compound, theory, remark, result
melt-quenched amorphous Al10B20Co31Fe39, r²SCAN, a learned potential made the glass, harmonic heat capacity (500 K) 0.524 J/(g K); harmonic heat capacity (600 K) 0.534 J/(g K)
glassy Si0.85Al0.15OxNy (N/(N+O) = 0.5), r2SCAN+rVV10, a learned potential made the glass, harmonic heat capacity (100 K) 0.198 J/(g K); harmonic heat capacity (150 K) 0.353 J/(g K); harmonic heat capacity (200 K) 0.493 J/(g K); harmonic heat capacity (250 K) 0.613 J/(g K); harmonic heat capacity (300 K) 0.714 J/(g K); harmonic heat capacity (400 K) 0.867 J/(g K)
"glassy HfO2-TiO2-La2O3-SiO2 (38.5 mol% TiO2, 9.9 mol% La2O3 and 5.5 mol% SiO2, balance HfO2)", r2SCAN+rVV10, a learned potential made the glass, harmonic heat capacity (100 K) 0.151 J/(g K); harmonic heat capacity (150 K) 0.228 J/(g K); harmonic heat capacity (200 K) 0.288 J/(g K); harmonic heat capacity (250 K) 0.333 J/(g K); harmonic heat capacity (300 K) 0.366 J/(g K); harmonic heat capacity (400 K) 0.409 J/(g K)
melt-quenched amorphous B15Co55Fe22Ga8, r²SCAN, a learned potential made the glass, harmonic heat capacity (500 K) 0.458 J/(g K); harmonic heat capacity (600 K) 0.464 J/(g K)